Task: estimate the r2SCAN meta-GGA result for Ba1 O4 Sr3 [Pm-3m, No. 221].
Answer: enthalpy of formation -2.9 eV per atom

Q: What does r2SCAN meta-GGA give for Ag1 Ga2 Zr1 [P4/mmm, No. 123] (at 1.5 GPa)?
A: The atomic volume is 17 Å^3/atom.

Task: estimate the MACE-MPA-0 (machine-learned potential) result for La2W4PbSiGe2C2 [I4mm].
Answer: enthalpy of formation -0.3 eV per atom

In experiments on unstrained HgSe (F-43m), the band gap is 0.0 eV (zero-gap material).
Task: estimate the DFT-LDA result for mercury selenide [P3221, No. 154] (uniaxially strained by -2.25% along [1-100], zero transverse strain).
Answer: calculated minimum vertical band gap 0.529 eV

Q: What does SevenNet-0 (machine-learned potential) give for RbLiPdF6 [P312]?
A: The lowest zone-center optical phonon frequency (negative if imaginary) is 62.83 cm^-1.

Q: What does rev-vdW-DF2 give for Zr4MgSn [I422]?
A: The calculated band-gap energy is 0.0 eV.

Q: What does DFT-LDA give for Cu3 W1 [P63/mmc, No. 194]?
A: The average DOS within approximately ±0.2 eV of the Fermi level is 0.672 states/eV per atom.

Q: What does HSE06 hybrid DFT give for As7 Ga8 P1 [R3m, No. 160]?
A: The calculated band-gap energy is 1.5 eV.